[r2SCAN+rVV10] an adatom of O on free-standing monolayer GaTe (remark: the same atoms are lower as another defect; not checked against measurements): neutral-state formation energy with gaseous O₂ as the reference phase = -0.72 eV
[r2SCAN] rutile GeO2 (P42/mnm), F migration by the interstitial mechanism, path: the lowest for long-range travel along one line, charge -1 (remark: a rival form or path lies close; not checked against measurements): volume of migration, defined as +∂Em/∂p = 1.4 Å³, ∂Em/∂ε_biax in the (001) plane, tensile strain positive = -28 meV/%, min. dE_m/dε over orientations (uniaxial stress ∥ [100], tensile ε > 0) = -65 meV/%, upper limit over orientations of the slope of hopping barrier versus tensile strain, uniaxial loading along [100] = 51 meV/%
[HSE06] sapphire (alumina), vacancy-assisted diffusion of substitutional Cl on O sites, path: the lowest for long-range travel within one plane, charge +1 (remark: a rival form or path lies close; not checked against measurements): volume of migration, defined as +∂Em/∂p = 4.9 Å³, ∂Em/∂ε_biax in the (001) plane, tensile strain positive = -186 meV/%, min. dE_m/dε over orientations (uniaxial stress ∥ [100], tensile ε > 0) = -115 meV/%, upper limit over orientations of the slope of hopping barrier versus tensile strain, uniaxial loading along [100] = -38 meV/%
[ωB97X-D3(BJ)] complex of Nb(CH₃O)₄(SiH₃) with CH₃OH resulting from gas-phase silyl group transfer between Nb(CH₃O)₅ and SiH₄, singlet: interatomic distance R(Nb-O) for the bond cleaved during the reaction = 2.39 angstrom, Mayer bond order of the Nb–O bond broken in the reaction = 0.27, interatomic distance R(H-Si) for the bond cleaved during the reaction = 2.59 angstrom, Mayer bond order of the H–Si bond broken in the reaction = 0.03, separation of the niobium and silicon atoms between which the reaction forms a bond = 2.68 angstrom, Mayer bond order of the new Nb–Si bond made by the reaction = 0.88